Simulation summary

Q: What does DFT-r2SCAN give for ordered Hf0.125Zr0.75Ti0.125 (space group Amm2)?
A: The mean imaginary part of the interband dielectric function from 800 to 2500 nm is 45.

Q: What does DFT-r2SCAN give for Cu2Lu2O5 (space group Pna2_1)?
A: The incompressibility is 140 GPa.

Task: estimate the r²SCAN+U result for CsFeC2O6 (space group R-3).
Answer: θ_CW -99 K

Q: What does DFT-HSE06 give for C10H8CdN2O4S (space group P-42_1m)?
A: The calculated VBM–CBM gap is 3.40 eV.